| Formula | Space group | Functional | Maximum zone-centre phonon frequency ω_max of the modelled cell [cm⁻¹] |
|---|---|---|---|
| Cs2ThI4Br2 | I4/mmm, #139 | PET-OMat-S (machine-learned potential) | 188.0 |